DFT results

transition-state theory on optB88-vdW//r²SCAN+rVV10 run on Ru(0001) (clean surface), trichloro(cyclopentadienyl)hafnium adsorbed on a full inhibitor layer of bis(dimethylamino)dimethylsilane (bound by SiMe2(NMe2)2 → SiC6H17N2* + ½ H2; 1.9 per nm²), less one molecule per cell,, cell footprint 1.57 nm² (remark: not checked against measurements; with estimated vibrations) finished: Arrhenius desorption activation energy of the intact molecule at 250 °C = 1.97 eV, log10 of the first-order rate constant for molecular desorption in s⁻¹ at 150 °C = -4.3, log10 of the first-order rate constant for molecular desorption in s⁻¹ at 250 °C = 0.2, log10 of the first-order rate constant for molecular desorption in s⁻¹ at 350 °C = 3.2
transition-state theory on optB88-vdW//r²SCAN+rVV10 run on amorphous Si3N4 with 4.3 NH2 and 4.3 NH per 100 Å² of surface, RuO4 adsorbed on a full inhibitor layer of octylphosphonic acid (bound by OctPO3H2 + NH2* → PC8H18O3* + NH3; 4.3 per nm²), cell footprint 1.16 nm² (remark: not checked against measurements; one patch of a glass that a learned potential made; the slab has a lower form; with estimated vibrations) finished: Arrhenius desorption activation energy of the intact molecule at 250 °C = 0.37 eV, log10 of the first-order rate constant for molecular desorption in s⁻¹ at 150 °C = 11.0, log10 of the first-order rate constant for molecular desorption in s⁻¹ at 250 °C = 11.8, log10 of the first-order rate constant for molecular desorption in s⁻¹ at 350 °C = 12.4